Calculations on conduction-band electrons in Bi₂Te₂O₇ (space group C2/m, No. 12) with HSE06+SOC yield a Seebeck coefficient at 900 K (doping 1e+18 per cm³) of -754 μV/K, a Seebeck coefficient at 900 K (doping 1e+19 per cm³) of -556 μV/K, a Seebeck coefficient at 900 K (doping 1e+20 per cm³) of -359 μV/K and a Seebeck coefficient at 900 K (doping 1e+21 per cm³) of -170 μV/K.

Calculations on holes in Zn₂TaN₃ (space group Cmc2₁, No. 36) with r2SCAN+SOC yield a Seebeck coefficient at 900 K (doping 1e+18 per cm³) of 769 μV/K, a Seebeck coefficient at 900 K (doping 1e+19 per cm³) of 571 μV/K, a Seebeck coefficient at 900 K (doping 1e+20 per cm³) of 373 μV/K and a Seebeck coefficient at 900 K (doping 1e+21 per cm³) of 186 μV/K.

With HSE06+SOC, we obtain for conduction-band electrons in KGeON (space group Pca2₁, No. 29) a Seebeck coefficient at 900 K (doping 1e+18 per cm³) of -509 μV/K, a Seebeck coefficient at 900 K (doping 1e+19 per cm³) of -313 μV/K and a Seebeck coefficient at 900 K (doping 1e+20 per cm³) of -137 μV/K.

With HSE06+SOC, we obtain for conduction-band electrons in TaPtS₅ (space group Cmcm, No. 63) a Seebeck coefficient at 900 K (doping 1e+18 per cm³) of 3 μV/K, a Seebeck coefficient at 900 K (doping 1e+19 per cm³) of 3 μV/K, a Seebeck coefficient at 900 K (doping 1e+20 per cm³) of 3 μV/K and a Seebeck coefficient at 900 K (doping 1e+21 per cm³) of -4 μV/K.

Calculations on conduction-band electrons in La₅AgSe₈ (space group I-4, No. 82) with r2SCAN+SOC yield a Seebeck coefficient at 900 K (doping 1e+18 per cm³) of -646 μV/K, a Seebeck coefficient at 900 K (doping 1e+19 per cm³) of -449 μV/K, a Seebeck coefficient at 900 K (doping 1e+20 per cm³) of -261 μV/K and a Seebeck coefficient at 900 K (doping 1e+21 per cm³) of -123 μV/K.

Calculations on conduction-band electrons in Y₃AlO₆ (space group R-3, No. 148) with HSE06+SOC yield a Seebeck coefficient at 900 K (doping 1e+18 per cm³) of -794 μV/K, a Seebeck coefficient at 900 K (doping 1e+19 per cm³) of -596 μV/K, a Seebeck coefficient at 900 K (doping 1e+20 per cm³) of -398 μV/K and a Seebeck coefficient at 900 K (doping 1e+21 per cm³) of -200 μV/K.

Calculations on holes in MgCd₃O₄ (space group P-43m, No. 215) with r2SCAN+SOC (remark: The undoped crystal's own electrons and holes change the coefficient by 10 μV/K or more up to 10¹⁸ per cm³ at 600 K and up to 10¹⁹ at 900 K, and the second set's often at heavier doping and lower temperature too. Those values, of which some even have their sign reversed, hang on the gap, and on giving electrons and holes the same relaxation time. r2SCAN usually makes a gap too narrow. HSE06 gives these bands a gap of 1.83 eV) yield a Seebeck coefficient at 900 K (doping 1e+18 per cm³) of -252 μV/K, a Seebeck coefficient at 900 K (doping 1e+19 per cm³) of 557 μV/K, a Seebeck coefficient at 900 K (doping 1e+20 per cm³) of 489 μV/K and a Seebeck coefficient at 900 K (doping 1e+21 per cm³) of 291 μV/K.

Calculations on holes in SmTe2 (space group P4/nmm) with r2SCAN+SOC (remark: The undoped crystal's own electrons and holes change the coefficient by 10 μV/K or more up to 10²⁰ per cm³ at 300 K, up to 10²¹ at 600 K and up to 10²¹ at 900 K, and the second set's often at heavier doping and lower temperature too. Those values hang on the overlap, and on giving electrons and holes the same relaxation time. r2SCAN can close a real gap) yield a Seebeck coefficient at 900 K (doping 1e+18 per cm³) of 2 μV/K, a Seebeck coefficient at 900 K (doping 1e+19 per cm³) of 2 μV/K, a Seebeck coefficient at 900 K (doping 1e+20 per cm³) of 2 μV/K and a Seebeck coefficient at 900 K (doping 1e+21 per cm³) of 0 μV/K.